Calculations on a sodium iodate(100) slab [#62] (12.8 Å film) with DFT (PBEsol) yield a surface energy of 0.3 J/m2.
With r2SCAN meta-GGA, we obtain for the (110) surface of HfTi3C2N2 [P4mm] (8.7 Å film) a surface energy of 1.4 J/m2.